Q: What does r2SCAN give for the (001) surface of ErZn2 (Imma) (ending in 2 Zn over Er)?
A: The surface energy per unit area is 1.56 J m-2.

Q: What does r2SCAN give for the (100) surface of YInO3 (Pnma) (ending in 2 O over YO)?
A: The surface energy per unit area is 1.39 J m-2.

Q: What does r2SCAN give for the Ga₃Nb (112) surface (I4/mmm) (terminated by Ga3Nb over Ga3Nb)?
A: The surface energy per unit area is 1.36 J m-2.

Q: What does r2SCAN give for the (10-11) surface of Ba3Mn2WO9 (P-3m1) (ending in half a plane of BaO over MnO2)?
A: The surface energy per unit area is 1.04 J m-2.